First-principles data

We ran DFT-r2SCAN on substitutional ruthenium on the indium site in bixbyite In2O3 (6-fold O-coordinated In site, mean distance 2.18 Å, total magnetic moment 2 μB for q = +1 and 1 μB for q = 0) (remark: a real capture probably passes through an excited state; one charge would lose its carrier to a band; from an extrapolated curve; such barriers missed their lab check, and real ones can be far lower) and found that its Marcus capture barrier (electron capture at charge +1) is 0.33 eV.
When an O atom (bonded to 1 In and 2 Ga; 3.72 Å from the defect) at interstitial H (charge -1; as H on metal; nearest metals Ga at 1.5 Å, Ga at 2.5 Å, Ga at 2.7 Å, In at 2.9 Å and In at 3.2 Å) in amorphous In-Ga-Zn oxide (In:Ga:Zn = 2:3:1) is calculated with LAK on r2SCAN geometries (remark: such values missed their lab check; a learned potential made the glass; usually not the lowest form at this charge), the quadrupole coupling C_Q of ¹⁷O is 5.34 MHz.